{"formula": "HfTa2Nb3N6 (hafnium tantalum niobium nitride)", "sg": "Pm, no. 6", "case": "Pb on the Nb site (Pb_Nb) (site 1 of 3), 1 in 6", "xc": "GGA-PBEsol", "energy of substitution [eV]": 5.94}
{"formula": "VCo2Si6", "sg": "P-3m1", "case": "In substituting for Si (next to 1 Co, 3 Si and 3 V), 1 in 24", "xc": "GGA-PBE", "energy of substitution [eV]": 1.32}
{"formula": "LaYAl2O6 (lanthanum yttrium aluminum oxide)", "sg": "Imm2, no. 44", "case": "Sc on the La site (Sc_La), 1 in 4", "xc": "PET-OMAD-S (machine-learned potential)", "energy of substitution [eV]": -1.63}
{"formula": "Pb3S2Se", "sg": "P-3m1, no. 164", "case": "Bi on the Se site (Bi_Se), 1 in 4", "xc": "GGA-PBE", "remark": "doubtful: it includes the strain energy of another functional's geometry", "energy of substitution [eV]": 2.44}
{"formula": "CdZn5O6 (cadmium zinc oxide)", "sg": "P3m1, no. 156", "case": "P on the O site (P_O) (site 4 of 6), 1 in 18", "xc": "MACE-MPA-0 (machine-learned potential)", "energy of substitution [eV]": 3.58}
{"formula": "TiSnS3Se", "sg": "P3m1, no. 156", "case": "In on the Ti site (In_Ti) (next to 3 S and 3 Se), 1 in 6", "xc": "rev-vdW-DF2", "remark": "doubtful: it includes the strain energy of another functional's geometry", "energy of substitution [eV]": 3.02}
{"formula": "ThOs2Si2 (thorium osmium silicide)", "sg": "I4/mmm, no. 139", "case": "Co on the Os site (Co_Os), 1 in 10", "xc": "SevenNet-l3i5 (machine-learned potential)", "energy of substitution [eV]": -0.10}
{"formula": "Hf3Nb3Al2C4 (hafnium niobium aluminum carbide)", "sg": "P-3m1, no. 164", "case": "N on the C site (N_C) (next to 6 Nb), 1 in 12", "xc": "WC", "remark": "doubtful: it includes the strain energy of another functional's geometry", "energy of substitution [eV]": -1.29}